Computed values

## monoclinic K3AsP2 (space group No. 15), uniaxially strained by +1.6% along [100]
DD-r2SCANH results
calculated bandgap energy: 1.56 eV

## Hf2ZrS4Se2 (space group P-3m1)
SevenNet-0+D3(BJ) (machine-learned potential) results
V/N: 22.3 A^3/atom

## tetragonal ZrSc2Hg (space group No. 123)
r2SCAN+rVV10 results
remark: doubtful: it includes the strain energy of another functional's geometry
ΔEf: -0.29 eV/atom

## monoclinic Al3Pd7 (space group No. 12)
SevenNet-l3i5 (machine-learned potential) results
ΔEf: -0.75 eV/atom

## rhombohedral Ni6Ti7 (space group No. 166), ε_biax = -0.75% in the (0001) plane
r2SCAN+rVV10 results
average DOS within approximately ±0.4 eV of the Fermi level: 1.125 states/eV per atom
strain-induced change in total energy: 1.348 meV atom⁻¹
mean in-plane normal stress in the tension-positive convention: -2.404 GPa

## HfZrS2Te2, sheet, +1.5% uniaxial strain in its plane, at right angles to a shortest lattice vector
DFT-LDA results
calculated bandgap energy: 0.00 eV

## InTeF (space group P-1)
vdW-DF results
me*: 0.31 m0

## monoclinic gallium(III) sulfide (Ga2S3) (space group No. 8)
LMBJ results
me*: 0.48 m0

## orthorhombic ordered NiSCl0.5I0.5 (space group No. 25)
hybrid DFT (HSE06) results
average DOS within approximately ±0.2 eV of the Fermi level: 0.163 states/eV per atom

## FeCo2Pb (space group Fm-3m), on the lattice of FeCo2Ga
SevenNet-0 (machine-learned potential) results
elastic stiffness coefficient c11: 284.6 GPa
elastic stiffness coefficient c12: 291.2 GPa
elastic stiffness coefficient c44: 91.64 GPa

## tetragonal Ga2ZnV (space group No. 119), under uniaxial strain of +2.4% in the [001] direction, other dimensions fixed
DFT (r2SCAN) results
average DOS within approximately ±0.2 eV of the Fermi level: 0.425 states/eV per atom
Fermi velocity averaged over the Fermi surface: 4.252 10⁵ m/s
strain-induced change in total energy: 5.806 meV atom⁻¹
uniaxial stress (+ tensile, − compressive): 5.184 GPa

## Ti2CoAl5 (space group C2/m)
LAK results
remark: doubtful: it includes the strain energy of another functional's geometry
ΔEf: -0.20 eV/atom